Calculated properties

Within PBEsol ΔSCF on r²SCAN+rVV10 geometries, a C atom (in C4H12NO3Si; bonded to H, N, O and C) of the adsorbed product of the step O-SiH2(NEt2)* + O3 → O-SiH2(NEtCHMe-OOOH)* (earlier: SiH2(NEt2)2 binds at O-H and loses NEt2 as HNEt2) on (101) face of alpha-cristobalite SiO$_2$ carrying 4.9 hydroxyls per square nanometre as single silanols (coverage 0.61 per nm²) (remark: not checked against measurements; the product may have lower forms) is found to have a C 1s XPS binding-energy shift from gaseous BDEAS C bonded to 2 H, N and C of 1.82 eV.

Within PBEsol ΔSCF on r²SCAN+rVV10 geometries, a C atom (in C4H10AlO; bonded to H, O and 2 C) of the adsorbed product of the step AlMe2(OiPr) → AlMe(OiPr)* + Me* on uncovered (111) face of platinum (coverage 0.94 per nm²) (remark: not checked against measurements; the program warned about the relaxation's electronic state; the product may have lower forms) is found to have a core-level C 1s binding-energy shift (relative to C bonded to H, O and 2 C in gaseous AlMe2(OiPr), after adding the adsorbate-free surface's work function) of -0.68 eV.

A C atom (bonded to 2 H, C and Al; C-C 1.54 Å, C-Al 1.96 Å) of intact adsorbed AlEt3 on a-HfO$_2$ with F coverage of 6.7 nm⁻² (coverage 0.84 per nm²) was studied in PBEsol ΔSCF on r²SCAN+rVV10 geometries (remark: not checked against measurements; one small patch, and a learned potential made the glass; the surface is metastable, as it has a lower form), where its C 1s binding energy minus that of C with bonds to 2 H, C and Al in triethylaluminium vapour equals -0.88 eV.

A C atom (in C11H24N3Zr; bonded to 3 H and N; one of 6 alike) of reacted ZrCp(NMe2)3 (turned into C11H24N3Zr (with H from the slab, on O)) on Si0.5Ge0.5(100), with OH on each dimer's Si and H on its Ge, on alternate sides of the row (coverage 0.82 per nm²) was studied in PBEsol ΔSCF on r²SCAN+rVV10 geometries (remark: not checked against measurements; one random arrangement of the alloy; other products may be lower), where its ΔE$_B$(C 1s) vs. gas-phase CpZr[N(CH3)2]3 (C bonded to 3 H and N) equals -0.69 eV.

Within r²SCAN ΔSCF on r²SCAN+rVV10 geometries, a C atom (bonded to 3 H and C) of intact adsorbed RuCpEt(CO)2 on uncovered (111) face of copper (coverage 1.14 per nm²) (remark: not checked against measurements) is found to have a core-level C 1s binding-energy shift (relative to C bonded to 3 H and C in gaseous RuCpEt(CO)2, after adding the adsorbate-free surface's work function) of -0.93 eV, an initial-state part of the C 1s shift (relative to C bonded to 3 H and C in gaseous RuCpEt(CO)2, after adding the adsorbate-free surface's work function) of 1.13 eV and a final-state (screening) part of the C 1s shift (relative to C bonded to 3 H and C in gaseous RuCpEt(CO)2, after adding the adsorbate-free surface's work function) of -2.06 eV.

Within PBEsol ΔSCF on r²SCAN+rVV10 geometries, a C atom (in C9H21O3Ti; bonded to 3 H and C; one of 6 alike) of the adsorbed product of the step O-H* + Ti(OiPr)4 → O-Ti(OiPr)3* + iPrOH on chlorinated α-Al$_2$O$_3$(0001) (5.1 terminal Cl/nm², 5.1 bridging OH/nm²) (coverage 0.73 per nm²) (remark: not checked against measurements; the product may have lower forms) is found to have a core-level C 1s binding-energy shift (relative to C bonded to 3 H and C in gaseous Ti(OiPr)4) of 0.94 eV.

Within PBEsol ΔSCF on HSE06 geometries, a C atom (bonded to 1 C at 1.65 Å and 3 Si at 1.92 to 1.94 Å; bonded to the added C; 3.8 Å into the 4H-SiC from the interface) at C on Si's site (charge 0; 3.7 Å into the 4H-SiC from the interface) in a stack of SiO$_2$ (nitrided) on SiC (4H polytype, (11-20) plane) (remark: atoms' shifts narrowly missed their lab check; one small model of the interface) is found to have a shift in the carbon 1s core-electron binding energy from its mean inside the pristine 4H-SiC of 0.65 eV, an initial-state term of the C 1s XPS chemical shift, measured from the mean peak position within the 4H-SiC of the defect-free model of 0.72 eV and a final-state term of ΔBE(C 1s) vs. avg. BE inside defect-free 4H-SiC of -0.07 eV.

Within HSE06 ΔSCF on r²SCAN geometries, a Te substitutional on As paired with a C substitutional on As in zinc-blende AlAs (F-43m) (charge 0, atom: C with 4 Al at 1.99 to 2.02 Å, part of the defect) (remark: such values missed their lab check; one k-point can split like atoms by about 0.3 eV) is found to have a C 1s core-level binding energy shift relative to substitutional C on the As site in charge state -1 of 0.36 eV.

A C atom (in C5H5; bonded to H and 2 C, and to Ge of the surface) of the adsorbed product of the step MgCp2 → Mg(C5H5)* + C5H5* on clean Ge(100)-p(2×2) surface with asymmetric dimers (coverage 0.78 per nm²) was studied in PBEsol ΔSCF on r²SCAN+rVV10 geometries (remark: not checked against measurements; the product may have lower forms), where its C 1s CLS (zero at C attached to H, 2 C and Mg in gas-phase Mg(Cp)2) equals -0.72 eV.

A C atom (in C8H26N4Zr; bonded to 3 H and N; one of 8 alike) of reacted Zr(NMe2)4 (turned into C8H26N4Zr (with H2 from the slab, on O)) on hydroxylated anatase TiO$_2$(001) surface (4.7 terminal OH/nm²) (coverage 0.78 per nm²) was studied in HSE06 ΔSCF on r²SCAN+rVV10 geometries (remark: not checked against measurements; the real surface's full reconstruction is left out; other products may be lower), where its C 1s core-level shift (CLS) vs. gas-phase Zr(NMe2)4 C bonded to 3 H and N, mean of 8 alike atoms equals 0.33 eV.

Within all-electron r²SCAN ΔSCF on r²SCAN+rVV10 geometries, a C atom (bonded to H and 2 C; the 2nd highest in binding energy of 3 such; one of 2 alike) of gaseous phenol (isolated molecule) is found to have a shift in C 1s core ionisation energy relative to carbon attached to 4 H in CH$_4$ gas of -0.74 eV.

A C atom (bonded to 2 H and 2 C) of intact adsorbed Si(nPr)Cl3 on uncovered (110) face of tungsten (coverage 0.88 per nm²) was studied in RPBE ΔSCF on r²SCAN+rVV10 geometries (remark: not checked against measurements; at best metastable, as a reacted form is lower), where its core-level C 1s binding-energy shift (relative to C bonded to 2 H and 2 C in gaseous Si(nPr)Cl3, after adding the adsorbate-free surface's work function) equals -1.03 eV.

Interstitial C paired with a Mg substitutional on Si in 4H-SiC (P6$_3$mc) (4H polytype, charge -2, on the Si site with 4 C at 1.88 to 1.89 Å and the C site with 4 Si at 1.88 to 1.90 Å, atom: C with 1 C at 1.34 Å, 2 Si at 1.77 to 1.85 Å and 1 Mg at 2.17 Å, part of the defect) was studied in HSE06 ΔSCF on r²SCAN geometries (remark: such values missed their lab check), where its C 1s XPS chemical shift vs. the mean of all carbon sites in the defect-free crystal equals -1.28 eV.

Within r²SCAN ΔSCF on r²SCAN+rVV10 geometries, a C atom (bonded to O and Co, and to 3 Ru of the surface) of intact adsorbed Co(CO)3(NO) on uncovered (0001) face of ruthenium (coverage 0.99 per nm²) (remark: not checked against measurements; partly dissociated, with a bond stretched by over 18%) is found to have a C 1s CLS with the bare substrate's work function added, vs. gaseous Co(CO)$_3$(NO) (C site bonded to O and Co) of -3.38 eV, an initial-state part of the C 1s shift (relative to C bonded to O and Co in gaseous Co(CO)3(NO), after adding the adsorbate-free surface's work function) of 0.11 eV and a final-state (screening) part of the C 1s shift (relative to C bonded to O and Co in gaseous Co(CO)3(NO), after adding the adsorbate-free surface's work function) of -3.49 eV.

A C atom (in C2H6AlO; bonded to 2 H, C and Al) of the adsorbed product of the step O-AlEt2* + H2O → O-AlEt(OH)* + C2H6 (earlier: AlEt3 monomer binds at O-H and loses Et as C2H6) on hydroxyl-terminated hexagonal La$_2$O$_3$(0001) with a surface OH density of 10.0 nm⁻² (coverage 0.83 per nm²) was studied in r²SCAN ΔSCF on r²SCAN+rVV10 geometries (remark: not checked against measurements; one of several forms of this termination; the surface is metastable, as it has a lower form; the product may have lower forms; a little less sure, as it converged slowly), where its C 1s binding energy minus that of C with bonds to 2 H, C and Al in triethylaluminium vapour equals -1.52 eV and its carbon 1s core-level shift, final-state component, relative to C bonded to 2 H, C and Al in gaseous triethylaluminum (TEAl) equals -0.82 eV.

A C atom (in a molecule with no bond to the surface; bonded to 2 O and C) of intact adsorbed tBuCOOH on (0001) face of beta-Si$_3$N$_4$ bearing 6.0 NH$_2$ and 6.0 NH species per square nanometre (coverage 0.67 per nm²) was studied in PBEsol ΔSCF on r²SCAN+rVV10 geometries (remark: not checked against measurements; less sure, as electrons probably drifted into a level that the hole pulls down), where its core-level C 1s binding-energy shift (relative to C bonded to 2 O and C in gaseous tBuCOOH) equals -2.16 eV.